Computed values

r²SCAN gives BeSiSb₂ (#43) a lattice constant a of 8.237 Å, a lattice constant b of 8.244 Å, a lattice constant c of 11.63 Å, a density of 4.719 g/cm³ and a mean distance to the nearest neighbour of 2.488 Å.